Q: What does DFT (PBEsol) give for the (1 1 0) surface of rock salt strontium oxide (No. 225) (3.6 Å film)?
A: The E_vac − E_VBM is 3.2 eV.

Task: estimate the r2SCAN+rVV10 result for the (101) surface of LaRu2P2 (I4/mmm) (3.8 Å film).
Answer: workfunction 4.5 eV

Task: estimate the HSEsol result for a sheet of SnGeBi4Se8 (Cm) (1 layer) (remark: doubtful).
Answer: CBM depth below vacuum 5.8 eV

Task: estimate the PET-OMAD-S+D3(BJ) (machine-learned potential) result for Hg1 Te2 Zn1 (No. 160).
Answer: enthalpy of formation -0.2 eV per atom